Compound; Space group; Functional; Result
Zn4SSe2Te; R3m; r2SCAN+D3(BJ); hole conductivity effective mass (directional harmonic mean) 0.303 mₑ
monoclinic CrPS3Te; C2/m, No. 12; mTASK; "hole conductivity effective mass (directional harmonic mean) 0.917 mₑ; highest spin magnetic moment among all atomic sites 3.455 μ_B"